Calculated properties

Task: estimate the HISS result for 3R-Ta2CS2 [R-3m] (+3% biaxial strain in the (0001) plane).
Answer: theoretical band gap 0.00 eV

Q: What does B3PW91 give for Mg5TeSe4 [Immm] (+1% biaxial strain in the (100) plane)?
A: The theoretical band gap is 1.97 eV.

Task: estimate the HSE06 hybrid DFT result for La3AuN3 [P4/mmm] (+2.25% uniaxial strain along [100]).
Answer: theoretical band gap 0.00 eV

Q: What does HSEsol give for Chevrel-phase Mo3S4 (at 9 GPa)?
A: The theoretical band gap is 0.00 eV.
In the lab, Mo3S4 (Mo6PbS8 type, R-3) at ambient pressure shows a band gap of 0 eV (a metal, no gap).

Q: What does PBEsol+DMFT give for VPt3Se5Te3 [P3m1]?
A: The theoretical band gap is 0.00 eV.

Q: What does r2SCAN-L give for SnPt2SSe5 [P3m1] (-2.4% biaxial strain in the (0001) plane) (remark: doubtful)?
A: The theoretical band gap is 0.69 eV.

Q: What does DSH give for SrGeF [R-3m] (+6.75% shear strain between [1-100] and [11-20])?
A: The theoretical band gap is 1.02 eV.

Q: What does DFT-LDA give for C2H12B2N2 [P21/c] (at 2 GPa)?
A: The theoretical band gap is 5.66 eV.

Q: What does HSE06+D3 give for Ge2Sn3S2Se8 [P3m1]?
A: The theoretical band gap is 0.62 eV.

Q: What does WC give for C15 TaCr2?
A: The theoretical band gap is 0.00 eV.

Q: What does HSE06+D3(BJ) give for Zr2TiSe3Te3 [P3m1] (at 4.5 GPa)?
A: The theoretical band gap is 0.00 eV.

Task: estimate the TASK result for Ag2InSbSe4 [Ama2].
Answer: theoretical band gap 1.66 eV

Task: estimate the r2SCAN meta-GGA result for CoRuNi4Zn2C2 [I4/mmm].
Answer: theoretical band gap 0.00 eV

Q: What does r2SCAN meta-GGA give for NiAs-type TiTe [P63/mmc] (at 3 GPa)?
A: The theoretical band gap is 0.00 eV.

Task: estimate the HSE06 hybrid DFT result for ScTa5 [C2/m].
Answer: theoretical band gap 0.00 eV

Task: estimate the HSE06+D3 result for C14H14Cl2ZnN2O [P-1].
Answer: theoretical band gap 2.84 eV

Q: What does B3LYP give for Na2AgTlF6 [R3] (-1% biaxial strain in the (11-20) plane)?
A: The theoretical band gap is 3.12 eV.

Q: What does r2SCAN meta-GGA give for Pb4Sn3S6Se [Cm] (at 2 GPa)?
A: The theoretical band gap is 0.23 eV.

Q: What does evGW@r2SCAN give for beta-SnS (+2% biaxial strain in the (010) plane, other dimensions held)?
A: The theoretical band gap is 1.28 eV.
Measurements on unstrained SnS (Pnma) find a band gap of 1.08 eV (300 K, optical absorption).

Q: What does HSE06 hybrid DFT give for L12-ordered AgCu3 (on the lattice of PdCu3)?
A: The theoretical band gap is 0.00 eV.

Q: What does HSE06@PBE give for Mg4Ta2O9 [P3c1]?
A: The theoretical band gap is 6.16 eV.

Q: What does DSH give for K2SnAs2 [Ibam]?
A: The theoretical band gap is 1.92 eV.

Task: estimate the DFT-LDA result for Hg3MgTe4 [R3m].
Answer: theoretical band gap 0.00 eV

Task: estimate the DFT (PBEsol) result for Ba3SrGe2O6 [P-3m1] (on the lattice of Ba3SrSn2O6).
Answer: theoretical band gap 2.21 eV